First-principles data

compound & symmetry & functional & remark & energy of mixing from HgTe and CdTe in the F-43m structure [meV/atom] \\
\hline
CdHg3Te4 & P-43m, No. 215 & LDA (VWN) & doubtful: it includes the strain energy of another functional's geometry & 3.275 \\
Cd3HgTe4 & P-43m & PBE+D3(BJ) & - & -0.486 \\